Computed values

formula & space group & case & theory & remark & density of states within about 0.2 eV of the Fermi level [states/eV per atom] \\
\hline
Ta3Mo2 & I4/mmm & (110) surface, 9.1 Å film & N12 & - & 0.870 \\
Ti$_{2}$PBi & P6$_{3}$/mmc & - & r²SCAN & - & 0.384 \\
Au$_{2}$SnBi(100) slab & Pmmn & 6.6-Å-thick slab & GGA-PBEsol & - & 0.491 \\
CaZnAl & - & slab model of the (100) surface, ~9 Å thick, indexed on the ordered crystal's axes, outermost Al replaced by Mg & GGA-PBEsol & doubtful & 0.698 \\
Sr$_{4}$Ag & Fdd2 & - & MS-PBEl & - & 0.966 \\
Zr$_{3}$O & - & slab model of the (10-10) surface, ~8 Å thick, outermost O replaced by S & vdW-DF3-opt1 & - & 0.749 \\
RhPd$_{5}$(100) slab & Cmmm & 7.7-Å-thick slab & GGA-PBEsol & doubtful & 2.072 \\
Sc2Ru3Al & Cmmm & (010) surface, 19.7 Å film & r²SCAN & - & 0.849 \\